Within r2SCAN meta-GGA, Hf_{Al} in rhombohedral perovskite lanthanum aluminium oxide is found to have a shortest Hf–O bond length, q = +1 of 2.01 angstrom and a Hf dopant offset from the lattice site at q = +1 of 0.00 angstrom.